We ran rev-vdW-DF2 on Ti(C$_{2}$H$_{5}$)(CH$_{3}$)Cl$_{2}$ on the Al-terminated (110) surface of Al$_{3}$Ti and found that its shortest bond from adsorbate Ti to surface Ti is 2.71 Å, its shortest bond from adsorbate Ti to surface Al is 2.74 Å, its shortest bond from adsorbate C to surface Al is 2.15 Å, its shortest bond from adsorbate Cl to surface Al is 2.37 Å, its longest Ti-C bond length within the adsorbate is 2.40 Å and its Ti-H bond length within the adsorbate is 2.10 Å.
When Ti(N(CH3)2)2 adsorbed on Al-terminated γ-TiAl(110) is calculated with rev-vdW-DF2, the shortest bond from adsorbate Ti to surface Ti is 2.60 Å, the shortest bond from adsorbate Ti to surface Al is 2.77 Å, the shortest bond from adsorbate N to surface Al is 2.02 Å, the Ti-N bond length within the adsorbate is 2.08 Å, the C-N bond length within the adsorbate is 1.47 Å and the longest Ti-C bond length within the adsorbate is 2.61 Å.